Calculated properties

Compound, Case, Functional, Remark, Result
elementary step cyclo[C(CHC)CHCHCHCH]* → cyclo[C(CC)CHCHCHCH]* + H* on the Mo(110) surface, -, r2SCAN+rVV10//rev-vdW-DF2, not checked against measurements, Δ_rE for separately adsorbed species -0.27 eV
"AlN(0001), with NH2 on three in four of the top Al atoms and NH3 on the rest", "reaction N-H* + Ru(cymene)(chd) → N-Ru(chd)(cymene·H)* (Ru(cymene)(chd) = (1,3-cyclohexadiene)(p-cymene)ruthenium), 1.00 nm² cell", HSE06-D3(BJ)//r2SCAN+rVV10, not checked against measurements; the path runs on past a lower product; the polar slab has an unscreened field, ΔE_rxn (separated reactants → adsorbed products) 1.47 eV
reaction Ni(tmeda)Cl2* + H* → Ni(tmeda)Cl* + HCl* on Ni/Si-terminated NiSi(111), tmeda: tetramethylethylenediamine, rev-vdW-DF2, this method puts whole depositions too far uphill, Δ_rE for separately adsorbed species -0.24 eV
conversion of SiH4* + F* into SiH3* + HF* on the Si-terminated IrSi(011) slab (bulk cell with b < a < c), -, rev-vdW-DF2, not checked against measurements, Δ_rE for separately adsorbed species 0.11 eV
bare copper (100) facet, "etch step CCl4(g) → CCl3 (on 4 Cu) + Cl (on 4 Cu), where the CCl3 is held only through its Cl, with no bond from its C to the surface (CCl4 breaking its C-Cl bond), 1.01 nm² cell", rev-vdW-DF2//r2SCAN+rVV10, not checked against measurements; a far lower form of the product probably exists, energy change from the separated reactants to the product -1.43 eV
reaction Ni(Me-amd)* + H* → Ni* + HMe-amd* on Ni-terminated δ-Ni2Si(100) (axes b < a < c), "HMe-amd: N,N'-dimethylacetamidine, Me-amd: N,N'-dimethylacetamidinate", RPBE//rev-vdW-DF2, this method puts whole depositions too far uphill, Δ_rE for separately adsorbed species -0.06 eV
reaction Ru(dmpd)* → Ru* + dmpd* on Ru(10-11), "dmpd: 2,4-dimethylpentadienyl", RPBE//rev-vdW-DF2, this method puts whole depositions too far uphill, Δ_rE for separately adsorbed species 0.01 eV
(2×1)-reconstructed Si(100) carrying one F on every dimer atom, "etch step (*Si)2SiF2 → the surface without it + SiF2(g) (SiF2 leaving; once the site has reacted with 1 F2), 1.18 nm² cell", HSE06-D3(BJ)//r2SCAN+rVV10 with a ωB97M-V cluster correction, r2SCAN+rVV10 missed its lab check on desorption, ΔE_r for forming the separated products 3.06 eV; energy of the desorbed gaseous product relative to its adsorbed state 0.49 eV
the reaction H2* → 2 H* on Si-terminated PtSi(011) (axes b < a < c), -, r2SCAN+rVV10//rev-vdW-DF2, not checked against measurements, Δ_rE for separately adsorbed species -1.59 eV
surface reaction NH3_ads + O_ads → NH2_ads + OH_ads on Si-terminated C54-TiSi2(111), -, r2SCAN+rVV10//rev-vdW-DF2, not checked against measurements, Δ_rE for separately adsorbed species 0.14 eV
amorphous SiO2 with 4.1 OH per nm², "reaction O-H* + RuCpEt(CO)2 → O-RuEt(CO)2* + CpH (RuCpEt(CO)2 = dicarbonyl(cyclopentadienyl)(ethyl)ruthenium), 1.45 nm² cell", HSE06-D3(BJ)//r2SCAN+rVV10, not checked against measurements; one patch of a glass that a learned potential made; the reference surface relaxed to a lower form; the slab has a lower form, "ΔE_rxn (separated reactants → adsorbed products) 0.26 eV; ΔE_rxn (separated reactants → separated products) 1.00 eV; ΔE_r for non-interacting reactants going to non-interacting products, with the surface annealed 0.79 eV; energy cost of desorbing the volatile by-product 0.74 eV"
the reaction Ir(EtCp)(cod)* + O* → Ir(EtCp)* + cyclo[CH(O)CH2CH2CHCHCH2CH2CH]* on Ir(111), "cod: 1,5-cyclooctadiene", optB88-vdW//rev-vdW-DF2, this method puts whole depositions too far uphill, Δ_rE for separately adsorbed species -1.76 eV
clean (0001) surface of cobalt, "reaction Ru(tmm)(CO)3 → C7H5O3Ru* + H* (by C-H scission; Ru(tmm)(CO)3 = tricarbonyl(trimethylenemethane)ruthenium) at a full inhibitor layer of aniline (bound by aniline → C6H6N* + ½ H2; 2.0 per nm²), less one molecule per cell,, 1.47 nm² cell", optB88-vdW//r2SCAN+rVV10, "not checked against measurements; other bonds change too; the inhibitors move aside, over an unknown barrier", ΔE_rxn (separated reactants → adsorbed products) -3.14 eV
H loss from CHNH2* to give CHNH* and H* on the N-terminated (10-11) facet of epsilon-TaN, -, rev-vdW-DF2, not checked against measurements, Δ_rE for separately adsorbed species -1.36 eV
bare TiN(100) surface, "reaction [CH3O]* + HfCl4 → Cl* + [CH3O]HfCl3 at a full inhibitor layer of trimethoxy(propyl)silane (bound by Si(nPr)(OMe)3 → SiC5H13O2* + CH3O*; 1.7 per nm²), 1.78 nm² cell", optB88-vdW//r2SCAN+rVV10, not checked against measurements; in the adsorbed product the ligand only bridges to the surface, ΔE_rxn (separated reactants → adsorbed products) -1.72 eV
dissociation of adsorbed SiBr3 into SiBr2* and Br* on Si-terminated Mo3Si(110), -, optB88-vdW//rev-vdW-DF2, not checked against measurements, Δ_rE for separately adsorbed species 0.04 eV
dissociation of adsorbed BH into adsorbed B and H on Rh(111), -, RPBE//rev-vdW-DF2, not checked against measurements, Δ_rE for separately adsorbed species 0.28 eV
elementary step Al(C2H5)2* → Al(C2H5)* + C2H5* on Al3Sc(111) with mixed Al/Sc termination, -, RPBE//rev-vdW-DF2, this method puts whole depositions too far uphill, Δ_rE for separately adsorbed species 0.06 eV
amorphous TiO2 with 4.1 OH per nm², "reaction MoCl5 → MoCl4* + Cl* at a full inhibitor layer of 3-hexyne (bound by hexyne + H* → C6H11*; 2.7 per nm²), less one molecule per cell,, 1.46 nm² cell", rev-vdW-DF2//r2SCAN+rVV10, not checked against measurements; one patch of a glass that a learned potential made, ΔE_rxn (separated reactants → adsorbed products) -1.13 eV
amorphous Si40O40N18C10H14 cell representing SiOCN with 11 at.% H, "reaction Si-C + HF → Si-F + H-C of one molecule with one Si-C bond, at one 1.88 Å bond picked as typical, with the attacked Si bonded to 2 O, 1 N and 1 C, and the leaving C to 2 H and 2 Si at angles of 106°, 106° and 129° to the bond", r2SCAN on r2SCAN+rVV10 geometries, the same calculation in r2SCAN+rVV10 missed its lab check on reaction energies; the glass is a bond-switching model, "net reaction energy E_rxn (reference: molecule in vacuum and empty glass matrix, negative values favorable) -0.32 eV"
"hydroxylated monoclinic HfO2(-111), with 2.3 terminal OH, 2.3 bridging OH and 2.3 H2O per nm²", "etch step HCl(g) → Cl (on 1 Hf) + H (on 1 O) (HCl splitting its H-Cl bond, starting over Hf and O), 1.31 nm² cell", ωB97M-V//r2SCAN+rVV10, not checked against measurements, "energy change from the separated reactants to the product -1.55 eV; reaction energy ΔE for the same dissociation step (most stable product found relative to the isolated reactants, possibly bonded differently than in the equation) -1.65 eV"
a-Ta2O5 (4.7 OH/nm²), "reaction O-H* + Hf(NMe2)4 → O-Hf(NMe2)3* + HNMe2 (Hf(NMe2)4 = tetrakis(dimethylamido)hafnium), 1.27 nm² cell", ωB97M-V//r2SCAN+rVV10, not checked against measurements; one patch of a glass that a learned potential made; the slab has a lower form, ΔE_rxn (separated reactants → adsorbed products) -2.73 eV; ΔE_rxn (separated reactants → separated products) -1.84 eV; energy cost of desorbing the volatile by-product 0.88 eV
SiH2CH2CHCH2 dissociation into CH2CHCH2 and SiH2 on the Si-terminated (011) surface of MnP-type RhSi (lattice axes b < a < c), -, optB88-vdW//rev-vdW-DF2, not checked against measurements, Δ_rE for separately adsorbed species 0.01 eV
"amorphous Si3N4, surface groups: 4.3 NH2/nm² + 4.3 NH/nm²", "reaction N-H* + MoCl5 → N-MoCl4* + HCl at a full inhibitor layer of CF3C2H4SH (bound by CF3C2H4SH + NH2* → C3H4SF3* + NH3; 3.4 per nm²), 1.16 nm² cell", r2SCAN+rVV10, not checked against measurements; its edge-sharing tetrahedra may be unusually reactive; one patch of a glass that a learned potential made; the separated products may be too high; the slab has a lower form, ΔE_rxn (separated reactants → separated products) 0.18 eV